Simulation summary

trigonal Ba3ZnGe2O8 (P-3m1, #164) / r2SCAN meta-GGA / cell volume per atom 15.0 A^3/atom
monoclinic Sc2Zr3Sn4 (P21/c, #14) / r2SCAN meta-GGA / plasma frequency 1.93 eV / r.m.s. Fermi speed 2.33 ×10⁵ m/s / ρ0 × λ 32.9 ×10⁻¹⁶ Ω m² / plasma frequency along the direction where it is lowest 1.69 eV / maximum Drude plasma frequency 2.17 eV / resistivity scaling figure of merit ρλ for the best axis 27.1 ×10⁻¹⁶ Ω m²